Task: estimate the r²SCAN result for Nb3Ti3Si4 (Amm2, orthorhombic).
Answer: colour CIELAB (L*) 75, colour CIELAB (a*) 3, colour CIELAB (b*) 2 and colour CIELAB (C*) 4

Q: What does r²SCAN give for CuSr2S3 (Immm, orthorhombic)?
A: The colour CIELAB (L*) is 48, the colour CIELAB (a*) is -2, the colour CIELAB (b*) is -5 and the colour CIELAB (C*) is 5.